First-principles data

Formula  Space group  System  Theory  Result
Mg4P6N12S  I-43m  Mg vacancy, in the growth that favours it most  r²SCAN with HSE06 band edges  defect formation energy ΔH_D,q (q = +4, E_F = E_V) 2.25 eV; defect formation energy ΔH_D,q (q = +3, E_F = E_V) 2.38 eV; defect formation energy ΔH_D,q (q = +2, E_F = E_V) 3.10 eV; defect formation energy ΔH_D,q (q = -1, E_F = E_V) 6.10 eV; defect formation energy ΔH_D,q (q = -2, E_F = E_V) 8.66 eV
m-hafnium oxide  -  (Li(i) + Al(Hf)) complex  DFT-r2SCAN  donor level (0/1+) above E_v 0.02 eV
zinc-blende indium phosphide  F-43m  (v(P) + v(In)) complex  DFT-HSE06  donor level (0/1+) above E_v 0.29 eV; donor level (0/1+) below E_c 1.06 eV; transition level (2-/0) above E_v 0.97 eV; transition level (2-/0) below E_c 0.38 eV
ZnxMg1−xAl2O4 (x = 0.75)  Fd-3m  random alloy  DFT-r2SCAN  ΔH_mix -0.5 meV per atom; regular-solution coefficient of the mixing energy -0.020 eV per shared site; mass density 4.36 g/cm^3; excess volume over the linear Vegard interpolation between end members 0.0 %